First-principles data

When Cu on Si's site in alpha-quartz SiO2 (space group P3221) (charge -1, spin 1, about C2 symmetry, nucleus: Cu with 4 O at 1.81 to 1.82 Å, part of the defect and with the most spin) is calculated with r²SCAN on HSE06 geometries (remark: transition-metal guests' couplings missed their lab check; the orbital term is left out, and may be large), the anisotropic part (A∥ − A_iso)/2 of the ⁶³Cu hyperfine interaction is 42.0 MHz.

When a Si dangling bond backed by two Si and one O near the SiO2/Si0.75Ge0.25(001) interface, with the Si0.75Ge0.25 strained to Si (0.7 Å into the Si0.75Ge0.25 from interface 2, total charge 0, reaction: Si• + H2O → Si-OH + H) is calculated with r²SCAN + harmonic transition-state theory (remark: one path at one site in one model; the released atom ends up bonded, not free; only H's modes are counted, with one too many at the saddle; no tunnelling; not checked against measurements), the kr,H/kr,D at 125 °C is 0.5 and the kr,H/kr,D at 400 °C is 0.7.

We ran DFT (r2SCAN) on the asymmetric Σ3 [1-10] tilt grain boundary with (110)/(114) boundary planes in fcc Au and found that its min. Au-Au interatomic distance, d_min is 2.80 Å.

We ran RPBE//rev-vdW-DF2 on the reaction Ru(EtCp)2(g) + 1/2 Si2H6(g) → RuSi(s) + 2 cyclo[C(CHCH3)CHCHCHCH](g) + 5/2 H2(g) (remark: this method missed its lab check, putting depositions too far uphill) and found that its electronic contribution to the reaction energy is 0.80 eV, its Gibbs free energy of reaction at 200 °C and 1 bar partial pressure of each gas is -1.64 eV, its Gibbs free energy of reaction at 300 °C and 1 bar partial pressure of each gas is -2.07 eV and its Gibbs free energy of reaction at 400 °C and 1 bar partial pressure of each gas is -2.50 eV.

When the reaction Ru(dmbd)(CO)3 → Ru(dmbd)(CO)2* + CO* (Ru(dmbd)(CO)3 = tricarbonyl(2,3-dimethylbutadiene)ruthenium) at a full inhibitor layer of acetylacetone (enol) (bound by Hacac → C5H7O2* + ½ H2; 3.4 per nm²), less one molecule per cell, on bare TiN(100) surface (1.78 nm² cell) is calculated with rev-vdW-DF2//r²SCAN+rVV10 (remark: not checked against measurements; its electronic state is in doubt), the Ea from the adsorbed state is 1.52 eV.

We ran r²SCAN+rVV10 on wz-GaN:Mg,Ti with 4.17% Mg and 4.17% Ti as percentages of all cation sites (stress-free, one quasi-random Ga44Mg2Ti2N48 cell) (remark: not checked against measurements) and found that its static k value perpendicular to the c-axis at fixed strain is 9.84 and its ε∥(0) for E ∥ c at fixed strain is 11.02.

When gaseous ZrCl4(OMe2) (name: tetrachloro(dimethyl ether)zirconium) is calculated with ωB97M-V//ωB97X-D3(BJ) (remark: not checked against measurements), the vertical IE is 10.97 eV, the adiabatic ionisation potential (AIP) is 9.81 eV, the VEA is 0.90 eV, the EA_ad is 1.39 eV and the first VDE of the corresponding monoanion is 1.72 eV.

When MoCl5 adsorbed on a full inhibitor layer of CF3C2H4SH (bound by CF3C2H4SH + OH* → C3H4SF3* + H2O; 2.7 per nm²), less one molecule per cell, on a-Al2O3 with a surface OH coverage of 7.2 per nm² (1.11 nm² cell) is calculated with rev-vdW-DF2//r²SCAN+rVV10 (remark: not checked against measurements; one patch of a glass that a learned potential made; the slab has a lower form), the molecular ΔE_ads (negative for binding) is -1.76 eV.

When an O atom (neighbours Ga at 1.83 Å (which has 3 O), Zn at 1.96 Å (4 O), In at 2.02 Å (5 O); 3.1 Å from the defect) at an O vacancy (charge +1; the missing O was bonded to 1 In, 1 Ga and 1 Zn; nearest metals Ga at 1.9 Å, Zn at 2.3 Å, In at 2.5 Å, Zn at 3.2 Å and In at 3.4 Å) in InGaZnO4 in the amorphous phase is calculated with HSE06 on r²SCAN geometries (remark: not checked against measurements; a learned potential made the glass; it may ionize in a larger cell; this form is never the stable one in HSE06), the ¹⁷O isotropic hyperfine coupling constant is -62.8 MHz, the principal ¹⁷O HFCC (smallest in magnitude) is -57.2 MHz, the ¹⁷O hyperfine principal value (intermediate in magnitude) is -57.6 MHz and the oxygen-17 principal hyperfine parameter A of largest magnitude is -73.7 MHz.

When the reaction Si-O + HBr → Si-Br + H-O of one molecule with one Si-O bond in phosphosilicate glass (P/Si molar ratio 0.125, simulated as Si32P4O74) (at one 1.63 Å bond picked for a low transition state, with the attacked Si bonded to 4 O, and the leaving O to 2 Si at an angle of 126° to the bond) is calculated with rev-vdW-DF2 on r²SCAN+rVV10 geometries (remark: not checked against measurements; the glass is a bond-switching model), the relative energy ΔE of the reactant complex (free gas + empty glass = 0) is -0.32 eV.

We ran BEEF-vdW on rev-vdW-DF2 geometries on an ordered monolayer of the carboxylic acid C12H24O3 (R-COOH → RCOO* + ½ H2, R = 11-hydroxyundecyl) on clean tungsten (110) surface (3.54 molecules per nm², 1 per cell) (remark: not checked against measurements) and found that its bare-surface work function Φ0 is 5.06 eV.

We ran r²SCAN+rVV10//rev-vdW-DF2 on the reaction Mo((CH3)3CN)2Cl2* + Al* → Mo((CH3)3CN)2Cl* + AlCl* on Mo(110) (remark: this method puts whole depositions too far uphill) and found that its reaction energy relative to isolated adsorbed species, without coadsorbate interactions is 0.17 eV.

When an In atom (neighbours O at 2.06, 2.16, 2.18 and 2.29 Å; nearest metal Zn at 3.00 Å; 2.11 Å from the defect) with the most spin in its sphere at an O vacancy (charge +1; the missing O was bonded to 3 In and 1 Zn; nearest metals Zn at 2.0 Å, In at 2.1 Å, In at 2.6 Å, In at 3.1 Å and Zn at 3.6 Å) in amorphous In-Ga-Zn oxide (In:Ga:Zn = 4:2:3) is calculated with DFT (r2SCAN) (remark: not checked against measurements; a learned potential made the glass; it may ionize in a larger cell; this method's Ga and In couplings were 30 to 70% too small in two measured radicals; the isotropic part lacks core polarization; this form is never the stable one in HSE06), the isotropic ¹¹⁵In HFCC is 2590 MHz, the ¹¹⁵In A-tensor principal value (smallest by absolute value) is 2544 MHz, the ¹¹⁵In hyperfine interaction along the principal axis of second-strongest coupling is 2547 MHz and the ¹¹⁵In A-tensor principal value (largest by absolute value) is 2678 MHz.

We ran LAK on r²SCAN geometries on a Ga atom (bonded to 4 O; 3.72 Å from the defect) at an O vacancy (charge 0; the missing O was bonded to 2 Ga and 1 Zn; nearest metals Ga at 1.5 Å, Ga at 1.6 Å, Zn at 2.0 Å, Zn at 2.7 Å and Zn at 3.6 Å) in amorphous Ga-Zn-O with Ga:Zn = 1:2 (remark: such values missed their lab check; a learned potential made the glass) and found that its C_Q (e²qQ/h) of ⁷¹Ga is 14.1 MHz.

When a surface Si atom (bonded to H, 3 Co and 3 Si; level with the adsorbate-free surface's top heavy atom) beside reacted GeH4 (split into GeH2 (on Co and Si) and 2 × H (on Si)) on bare CoSi2(111) slab whose topmost trilayer is Si–Co–Si (coverage 0.91 per nm²) is calculated with r²SCAN+rVV10 (remark: other products may be lower), the Si–H bond length is 1.50 Å, the smallest bonded Si–Co distance is 2.28 Å, the max. Si-Co bond distance is 2.31 Å, the smallest bond length d(Si–Si) is 2.54 Å and the largest bond length d(Si–Si) is 2.59 Å.

We ran PBEsol on rescaled r²SCAN geometries on a pair of boron and carbon interstitials in Cu (space group Fm-3m) (108-site supercell) (remark: not checked against measurements; the lone B has another site of nearly the same energy; only an order of magnitude, with no vibrational entropy) and found that its log₁₀ K_pair at 100 °C (dilute-limit equilibrium ratio of pair concentration to the product of isolated-solute concentrations, all per host atom) is 5.1 and its log₁₀ K_pair at 400 °C (dilute-limit equilibrium ratio of pair concentration to the product of isolated-solute concentrations, all per host atom) is 3.3.

When a C atom (bonded to O and 2 C; one of 2 alike) of intact adsorbed acetylacetone (enol) on fluorinated (-111) surface of monoclinic HfO2 with 18.3 F atoms per nm² (coverage 0.76 per nm²) is calculated with PBEsol ΔSCF on r²SCAN+rVV10 geometries (remark: its lab check passed, but had no case like this; the surface is metastable, as it has a lower form; a bond of the surface opens), the C 1s core-electron binding energy (CEBE) from the adsorbate-free substrate's vacuum level on a scale anchored to one measured line is 294.67 eV.

When the gas-phase reaction BCl2(NHEt) → BCl2 + NHEt is calculated with a collision-limit estimate on r²SCAN-D4//PBE0-D3(BJ) (remark: not checked against measurements), the upper-limit estimate of log10(k∞ / s⁻¹) at T = 200 °C is -36.9, the upper-limit estimate of log10(k∞ / s⁻¹) at T = 300 °C is -27.1 and the upper-limit estimate of log10(k∞ / s⁻¹) at T = 400 °C is -20.2.

When the V_O–Al_Hf center in ordered Hf0.5Zr0.5O2 (space group Pc) (polar orthorhombic phase, Hf and Zr in alternate (001) planes, charge -1, on the O site with 2 Hf at 2.13 to 2.25 Å and 2 Zr at 2.13 to 2.26 Å, atom: O with 1 Al at 1.93 Å, 2 Zr at 2.06 to 2.26 Å and 1 Hf at 2.57 Å, 1.9 Å from the defect) is calculated with DFT (r2SCAN) (remark: the vacancy's electrons may be shared out unevenly), the ground-state partial charge on oxygen from Bader analysis is -1.44 e and the change in O Bader charge relative to the perfect crystal is -0.10 e.

When an interstitial O2 molecule in amorphous In-Ga-Zn oxide (In:Ga:Zn = 1:1:2) (at a site beside a void where it rests at charge 0 as a triplet O2 molecule, with O bonded to no metal, and O bonded to no metal) is calculated with hybrid DFT (HSE06) (remark: a learned potential made the glass; not checked against measurements, and a related check on crystals missed; one site in one model; includes a lasting rearrangement of the glass), the defect correlation energy U_eff is -0.39 eV.

We ran B2GP-PLYP-D3(BJ)//ωB97X-D3(BJ) on the gas-phase dissociative ionization e⁻ + Ru(CO)5 → Ru(CO)4⁺ + CO + 2 e⁻ (remark: not checked against measurements) and found that its reaction threshold energy from thermochemistry at 0 K is 9.21 eV.

We ran ωB97M-V//ωB97X-D3(BJ) on the dissociation of MoO2(NH2)2⁻ into MoO(NH2)2 and O⁻ in the gas phase (remark: not checked against measurements; a ground state's spin is unsure) and found that its dissociation energy D_0 is 6.16 eV.

We ran DFT (r2SCAN) on interstitial B at the coincidence interface of RuAl(110) with N-terminated TiN(111) (most stable interstitial site, one solute atom per 1.64 nm², matched at 13:21 surface cells, rotated by 11.3°, TiN strained by 1.7% and -1.2%) (remark: not checked against measurements; an idealized interface, with no sites tried inside the TiN) and found that its ΔE for moving the solute from an interstitial site in bulk RuAl to the segregation site (negative = downhill) is -0.81 eV.

We ran r²SCAN ΔSCF on r²SCAN+rVV10 geometries on a C atom (bonded to H and 2 C, and to 2 Ru of the surface; one of 2 alike) of intact adsorbed (2,4-dimethylpentadienyl)(ethylcyclopentadienyl)ruthenium on bare Ru(0001) surface (coverage 0.99 per nm²) (remark: its lab check passed, but had no case like this; partly dissociated, with a bond stretched by over 18%) and found that its binding energy Eb of the carbon 1s level with respect to the Fermi energy after calibration to one experimental line is 284.69 eV.